Computed values

clean Ru(0001) vs. amorphous TiO2 with 4.1 OH/nm², initial uptake of tricarbonyl(1,3-cyclohexadiene)ruthenium with no inhibitor, precursor at 10 Pa / transition-state theory on optB88-vdW//r2SCAN+rVV10 (no better than guessing on published processes) (remark: r2SCAN+rVV10 missed its lab check on sticking probabilities; first steps on ideal surfaces, not a film's selectivity; one patch of a glass that a learned potential made; the limits are for a further step that takes 1 s or no time; this approach missed its lab check on selectivity; uptake on Ru(0001) may be too high) / lower limit of log_10[R_uptake(Ru(0001))/R_uptake(TiO2)] at 150 °C 3.7 / lower limit of log_10[R_uptake(Ru(0001))/R_uptake(TiO2)] at 250 °C 4.2 / lower limit of log_10[R_uptake(Ru(0001))/R_uptake(TiO2)] at 350 °C 4.5 / maximum log10 ratio of uptake rates, Ru(0001) over TiO2, at 150 °C (upper bound) 7.0 / maximum log10 ratio of uptake rates, Ru(0001) over TiO2, at 250 °C (upper bound) 9.4 / maximum log10 ratio of uptake rates, Ru(0001) over TiO2, at 350 °C (upper bound) 10.7